| formula | space group | system | functional | calculated energy band gap [eV] |
|---|---|---|---|---|
| tetragonal YCr$_2$Si$_2$ | I4/mmm, tetragonal | - | r2SCAN meta-GGA | 0.0 |
| SnSi4C5 | R3m | - | DFT (PBEsol) | 0.7 |
| orthorhombic Mg$_2$Hf$_2$SbAs | Cmcm, orthorhombic | -0.5% (001) biaxial strain | HSE06 hybrid DFT | 0.0 |
| tetragonal Zr$_2$MoSi$_2$ | P4/mbm, tetragonal | - | PBEsol+SOC | 0.0 |